Compound & Space group & System & Theory & Remark & Highest zone-center phonon [cm-1] \\
\hline
ZrSSe & C2/m, #12 & under uniaxial strain of +1.5% in the [010] direction, other dimensions fixed & PBE+D3(BJ) & without LO-TO splitting & 307 \\